Calculated properties

Crystal, Space group, Method, Remark, Formation energy per atom [eV atom⁻¹]
Ag2PdSn, Pmmn, PBE, doubtful: it includes the strain energy of another functional's geometry, -0.12
Mn2ZrTiO6, R3, LDA, not the ground state; doubtful: it includes the strain energy of another functional's geometry, -2.75
Ca2TiSiO6, P4/mmm, MACE-MPA-0 (machine-learned potential), -, -3.11
TaSiC2, P63mc, PBEsol, -, 0.11
Zn4PtSeTe4, P4mm, PET-MAD-S 1.6 (machine-learned potential), -, -0.10
SnSi2O6, C2, revPBE+D3, doubtful: it includes the strain energy of another functional's geometry, -2.17
PbSi4C5, P3m1, PET-OMat-S (machine-learned potential), -, 0.25
NbWTa2Ge8, Pmmm, AM05, -, -0.23